Simulation summary

Formula  Space group  System  Method  Remark  Result
thermal atomic layer deposition of Ni on Ni(111) from Ni(CH₂CHCH₂)₂ and HCOOH, with Ni(CH₂CHCH₂)₂ dosed first  -  doses: 10 Pa for 2 s then 100 Pa for 10 s, with 5 s purges  a mean-field microkinetic model on r2SCAN+rVV10//rev-vdW-DF2 (worse than guessing on published processes)  this model missed its lab check; the model has no sink for the precursor's carbon, so any that stays limits growth; unlimited, CVD-like growth from an endless supply of gas, with solid C favoured  net Ni atom uptake per ALD cycle at 400 °C 4.2 atoms/nm²
β-phase Si₃N₄(0001) with mixed surface termination, 6.0 NH₂ plus 6.0 NH per nm²  -  etch step (*N)2(*NH)SiF + HCl(g) → (*N)2SiClF···*NH2 (HCl adding across the Si-N back bond (to *NH)), 1.50 nm² slab cell  ωB97M-V//r2SCAN+rVV10  not checked against measurements; a proton is already shared or passed in the adsorbed state  initial-state adsorption energy E_ads (negative values indicate binding) -1.00 eV
(110) face of bare niobium  -  ordered monolayer of the thiol C8H18S (R-SH → RS* + ½ H2, R = octyl), grafting density 3.72 molecules/nm², 2 per simulation cell  optB88-vdW on rev-vdW-DF2 geometries  not checked against measurements  SAM formation energy per molecule vs the unfunctionalized surface and gas-phase precursor (negative if exothermic) -3.51 eV
3C-SiC (F-43m) with Ti on 3.12% of the C sites (1.5×10²¹ cm⁻³)  -  periodic array of neutral dopants, at the undoped r2SCAN lattice, site symmetry 3m, no spin-orbit coupling  HSE06 on r2SCAN geometries  not checked against measurements  ΔE on doping of the lowest split VBM level -0.250 eV; spectral weight of the lowest VBM-derived level 76 %; energy of the second-lowest VBM-derived level in the doped crystal relative to the undoped VBM 1.070 eV; Bloch spectral weight of the second level of the split VBM in order of increasing energy 13 %
amorphous mixed oxide of indium, gallium and zinc in the atomic proportions 2:1:3  -  O atom (bonded to 2 In and 2 Zn; 3.08 Å from the defect) at an O vacancy holding one H (charge -1; as H on metal; the missing O was bonded to 2 In and 2 Zn; nearest metals Zn at 1.5 Å, In at 1.7 Å, Zn at 2.1 Å, In at 2.5 Å and In at 3.5 Å)  HSE06 on r2SCAN geometries  such values missed their lab check; a learned potential made the glass; it may ionize in a larger cell; metals trap two of the electrons, and in HSE06 such forms are almost never as stable as charge +1; the sign means little, as η is near 1  C_Q (e²qQ/h) of ¹⁷O 2.53 MHz
the reaction CH3CH2OH* → CH3CH2O* + H* on Ru(0001) precovered with 9.8 O per nm²  -  1.02 nm² cell  r2SCAN+rVV10//rev-vdW-DF2  not checked against measurements  energy change of the surface reaction, each species adsorbed on its own 0.36 eV
cristobalite-like GeSe₂  I4̄2d, no. 122  interstitial molybdenum atom (Moᵢ)  r2SCAN+rVV10 with HSE06 band edges  a lower state may be missing; less sure for a partly filled d or f shell  (3-/2-) triple acceptor level above the valence band 1.95 eV; (3-/2-) triple acceptor level below the conduction band 0.43 eV
gas-phase ion-pair formation e⁻ + SeH(SMe) → SeH⁻ + SMe⁺ (rearranged) + e⁻  -  -  ωB97M-V//ωB97X-D3(BJ)  not checked against measurements  thermochemical threshold at 0 K 8.08 eV
amorphous mixed oxide of indium, gallium and zinc in the atomic proportions 3:1:1  -  O atom (bonded to 1 In, 1 Ga and 1 Zn; 3.32 Å from the defect) at an O vacancy with one H 3.4 Å away (charge -1; as H on metal; the missing O was bonded to 2 In, 1 Ga and 1 Zn; the metals nearest to the vacant site are In at 1.9 Å, In at 1.9 Å, In at 2.5 Å, Zn at 2.5 Å and Ga at 3.3 Å)  HSE06 on r2SCAN geometries  such values missed their lab check; a learned potential made the glass; metals trap two of the electrons, and in HSE06 such forms are almost never as stable as charge +1  C_Q (e²qQ/h) of ¹⁷O 6.05 MHz
monoclinic ZrO2  P21/c  C on O's site next to Y on Zr's site, charge +3, at a 3-fold site of O, C1 symmetry, local vibrational mode: the highest of 3, mainly a stretch of O-C  PBEsol at r2SCAN's lattice  its lab check passed, but had no case like this  harmonic vibrational frequency 1290 1/cm
amorphous In-Zn oxide (In:Zn = 5:1)  -  O atom (bonded to 4 In; 3.19 Å from the defect) at interstitial H (charge +1; as a hydroxyl; nearest metals In at 2.7 Å, Zn at 2.7 Å, In at 2.8 Å, In at 2.9 Å and In at 3.2 Å)  LAK on r2SCAN geometries  such values missed their lab check; a learned potential made the glass; includes a lasting rearrangement of the glass  C_Q (e²qQ/h) of ¹⁷O -1.26 MHz
low-density a-InGaZnO₄ (ρ = 5.24 g/cm³)  -  Zn atom (neighbours O at 1.96, 2.00, 2.01 and 2.06 Å; nearest metal In at 3.00 Å; 5.05 Å from the defect) at an O vacancy holding one H (charge 0; as H on metal; the missing O was bonded to 2 In and 1 Ga; nearest metals Ga at 1.9 Å, In at 2.3 Å, In at 2.4 Å, In at 2.9 Å and Ga at 3.2 Å)  LAK on r2SCAN geometries  not checked against measurements; a learned potential made the glass; the isotropic part lacks core polarization; this form is never the stable one in HSE06  isotropic value of the ⁶⁷Zn hyperfine A tensor 27.0 MHz; ⁶⁷Zn hyperfine coupling A_xx (smallest-magnitude principal value) 25.7 MHz; intermediate-magnitude ⁶⁷Zn A-tensor principal component 25.9 MHz; principal value of A(⁶⁷Zn) with the largest magnitude 29.3 MHz